{"compound": "SNAS (Sr3Al3NbSi2O14)", "method": "DFT (r2SCAN)", "highest polar longitudinal frequency [cm-1]": 1049}
{"compound": "tetragonal Be2GeSiAs4", "space_group": "I-4", "method": "HSE06+SOC", "undoped Seebeck coefficient with scattering by density of states (600 K) [μV/K]": -467, "undoped Seebeck coefficient with scattering by density of states (900 K) [μV/K]": -310}
{"compound": "tetragonal CuHg2AlSe4", "space_group": "I-4", "method": "HSE06+SOC", "undoped conductivity over relaxation time (600 K) [×10¹⁸ per Ω m s]": 0.0015, "undoped conductivity over relaxation time (900 K) [×10¹⁸ per Ω m s]": 0.040}
{"compound": "Sr2LaPtO6", "space_group": "P21/c", "system": "at 600 K", "method": "DFT (r2SCAN)", "lattice thermal conductivity within one 100 nm grain (a) [W/(m K)]": 1.2, "lattice thermal conductivity within one 100 nm grain (b) [W/(m K)]": 1.2, "lattice thermal conductivity within one 100 nm grain (c) [W/(m K)]": 1.2}
{"compound": "orthorhombic CaAu2", "space_group": "Imma", "method": "DFT (r2SCAN)", "vibrational free energy (50 K) [meV/atom]": 16, "vibrational free energy (100 K) [meV/atom]": 8, "vibrational free energy (200 K) [meV/atom]": -24, "vibrational free energy (298 K) [meV/atom]": -68, "vibrational free energy (600 K) [meV/atom]": -247, "vibrational free energy (1000 K) [meV/atom]": -545}
{"compound": "hexagonal CsSmS2", "space_group": "P63/mmc", "system": "electrons", "method": "hybrid DFT (HSE06)", "Seebeck coefficient at 600 K (doping 1e+18 per cm³) [μV/K]": -608, "Seebeck coefficient at 600 K (doping 1e+19 per cm³) [μV/K]": -410, "Seebeck coefficient at 600 K (doping 1e+20 per cm³) [μV/K]": -218, "Seebeck coefficient at 600 K (doping 1e+21 per cm³) [μV/K]": -68}
{"compound": "InSbS", "space_group": "Cm", "method": "DFT (r2SCAN)", "powder d [pm/V]": 36.1, "largest d with pump and harmonic polarised alike [pm/V]": 67.7, "Miller ratio [pm/V]": 0.043}
{"compound": "rhombohedral Al2S3", "space_group": "R-3c", "system": "electrons", "method": "r2SCAN+SOC", "highest power factor over relaxation time (300 K) [×10¹⁰ W/(m K² s)]": 5.8, "highest power factor over relaxation time (600 K) [×10¹⁰ W/(m K² s)]": 20, "highest power factor over relaxation time (900 K) [×10¹⁰ W/(m K² s)]": 40}
{"compound": "tetragonal CuAuIn2Te4", "space_group": "I-4", "system": "at 300 K", "method": "r2SCAN+rVV10", "frequency below which heat is carried (50%) [cm-1]": 19, "frequency below which heat is carried (90%) [cm-1]": 65}
{"compound": "orthorhombic TmCrO3", "method": "r2SCAN+U", "nearest neighbours (Cr–O) [Å]": 1.98, "nearest neighbours (Tm–O) [Å]": 2.18}
{"compound": "swedenborgite NaBe4SbO7", "method": "DFT (r2SCAN)", "largest Pockels coefficient [pm/V]": 1.10, "largest n3r [pm/V]": 6.06, "largest n3r over the permittivity along the field [pm/V]": 0.63}
{"compound": "Ba2Bi2O2Te3", "space_group": "C2/m", "system": "at 600 K", "method": "r2SCAN+rVV10", "median free path (heat carriers) [nm]": 5.9, "median speed (heat carriers) [km/s]": 1.4, "median lifetime (heat carriers) [ps]": 4.5}
{"compound": "GeSe2", "space_group": "Ibam", "system": "holes", "method": "HSE06+SOC", "Seebeck coefficient at 900 K (doping 1e+18 per cm³) [μV/K]": 728, "Seebeck coefficient at 900 K (doping 1e+19 per cm³) [μV/K]": 530, "Seebeck coefficient at 900 K (doping 1e+20 per cm³) [μV/K]": 339, "Seebeck coefficient at 900 K (doping 1e+21 per cm³) [μV/K]": 171}
{"compound": "trigonal YbI2", "space_group": "P-3m1", "system": "electrons", "method": "r2SCAN+SOC", "remark": "The undoped crystal's own electrons and holes change the coefficient by 10 μV/K or more up to 10¹⁸ per cm³ at 300 K, up to 10²⁰ at 600 K and up to 10²⁰ at 900 K, and the second set's often at heavier doping and lower temperature too. Those values hang on the gap, and on giving electrons and holes the same relaxation time. r2SCAN usually makes a gap too narrow. HSE06 gives these bands a gap of 2.43 eV", "highest power factor over relaxation time (300 K) [×10¹⁰ W/(m K² s)]": 18, "highest power factor over relaxation time (600 K) [×10¹⁰ W/(m K² s)]": 49, "highest power factor over relaxation time (900 K) [×10¹⁰ W/(m K² s)]": 80}
{"compound": "orthorhombic Ba3Al2As4", "space_group": "Pnma", "system": "at 300 K", "method": "r2SCAN+rVV10", "frequency below which heat is carried in 100 nm grains (50%) [cm-1]": 35, "frequency below which heat is carried in 100 nm grains (90%) [cm-1]": 131}
{"compound": "cubic Ti6Ir7Ga16", "space_group": "Fm-3m", "system": "Ga 2p core level, reference: gallium, in space group 64", "method": "DFT (r2SCAN)", "binding energy from the Fermi level [eV]": 1116.19, "binding energy shift [eV]": -0.21, "initial state part of the shift [eV]": -0.38, "screening part of the shift [eV]": 0.17}
{"compound": "orthorhombic ordered Mg0.75Hg0.25S", "space_group": "Pmn21", "method": "DFT (r2SCAN)", "electron Frohlich coupling": 1.12, "electron polaron binding [meV]": 41, "electron polaron mass [m_e]": 0.36, "hole Frohlich coupling": 2.57, "hole polaron binding [meV]": 97, "hole polaron mass [m_e]": 3.1}
{"compound": "trigonal Ni2In3", "space_group": "P-3m1", "system": "at 300 K", "method": "DFT (r2SCAN)", "frequency below which heat is carried (50%) [cm-1]": 57, "frequency below which heat is carried (90%) [cm-1]": 138}
{"compound": "monoclinic Ga2S3", "space_group": "Cm", "method": "DFT (r2SCAN)", "band gap's slope at 300 K (by thermal expansion) [meV/K]": -0.06, "band gap's zero point shift (by thermal expansion) [meV]": -10, "band gap's shift at 300 K (by thermal expansion) [meV]": -21}
{"compound": "Al2Te5", "space_group": "I4/m", "method": "hybrid DFT (HSE06)", "electronic permittivity": 10.9, "refractive index": 3.30, "birefringence": 0.785, "reflectance below the gap": 0.287, "electronic polarisability [Å³ per formula unit]": 40.8}
{"compound": "orthorhombic ZnBeTe2", "space_group": "Pmn21", "system": "holes", "method": "HSE06+SOC", "Seebeck coefficient at 600 K (doping 1e+18 per cm³) [μV/K]": 529, "Seebeck coefficient at 600 K (doping 1e+19 per cm³) [μV/K]": 335, "Seebeck coefficient at 600 K (doping 1e+20 per cm³) [μV/K]": 166, "Seebeck coefficient at 600 K (doping 1e+21 per cm³) [μV/K]": 50}
{"compound": "cubic TiAuIn", "space_group": "F-43m", "method": "DFT (r2SCAN)", "largest longitudinal e [C/m²]": 0.13, "largest longitudinal d [pC/N]": 1.1, "largest shear d [pC/N]": 2.0, "size of hydrostatic d [pC/N]": 0.0, "largest longitudinal g [mV m/N]": 4.4, "largest thickness coupling k2 [%]": 0.0}
{"compound": "PbFCl-type YSF", "method": "DFT (r2SCAN)", "Frohlich coupling (hole)": 1.9, "Frohlich coupling (electron)": 1.4}
{"compound": "monoclinic Ag2HgSnSe3S", "space_group": "Cm", "system": "electrons", "method": "r2SCAN+SOC", "remark": "The undoped crystal's own electrons and holes change the coefficient by 10 μV/K or more up to 10¹⁸ per cm³ at 600 K and up to 10¹⁹ at 900 K, and the second set's often at heavier doping and lower temperature too. Those values hang on the gap, and on giving electrons and holes the same relaxation time. r2SCAN usually makes a gap too narrow. HSE06 gives these bands a gap of 0.57 eV", "Seebeck coefficient at 900 K (doping 1e+18 per cm³) [μV/K]": -73, "Seebeck coefficient at 900 K (doping 1e+19 per cm³) [μV/K]": -99, "Seebeck coefficient at 900 K (doping 1e+20 per cm³) [μV/K]": -81}